C4 Hf3 V1 [Pm3̄m] was studied in DFT (PBEsol), where its bulk modulus equals 260 GPa.
ordered InP₀.₅As₀.₅ [P4̄m2] was studied in DFT (PBE), where its bulk modulus equals 54 GPa.
Within MACE-MPA-0+D3(BJ) (machine-learned potential), Cd4 Mg2 S5 Se1 [P3m1] is found to have a bulk modulus of 56 GPa.
Within PET-OMat-S (machine-learned potential), Fe1 Ru1 [R3̄m] (remark: not the ground state) is found to have a bulk modulus of 128 GPa.